1. (010)-oriented BaYCuSe3 surface (P21/m), thickness t = 8.2 Å: r2SCAN+SOC (remark: doubtful: it includes the strain energy of another functional's geometry) surface energy 0.66 J/m²
2. (11-20)-oriented KMnSbI6 surface (P312), thickness t = 15.1 Å: HSE06 hybrid DFT electron affinity 3.58 eV
3. LiBa2PtO6 (Fm-3m), palladium-for-platinum substitution (PdPt), 1/4 substitution: r2SCAN meta-GGA density of states within about 0.4 eV of the Fermi level 0.795 states/eV per atom
4. (010)-oriented Zn2HfO4 surface (Pbam), thickness t = 4.8 Å: HSE06 hybrid DFT share of 589 nm light that the free film absorbs 0.000 %, share of 193 nm light that the free film absorbs 3.847 %